First-principles data

Q: What does HISS give for H_i close to the Ge(001)–GeO2 boundary (4.2 Å into the Ge from interface 1, bonded to 2 Ge at charge +1, bonded to 1 Ge at charge -1) (remark: one site in one model; shallow levels aren't counted; its rebonding leaves an atom further out short of a bond)?
A: The stable charge state q for EF = EV (Ge) is 1 e and the equilibrium defect charge for the Fermi level at EC of Ge is -1 e.